First-principles data

r²SCAN predicts that orthorhombic MgSn₂O₃ [Pnma] has a mean atomic volume of 15.7 Å³ per atom.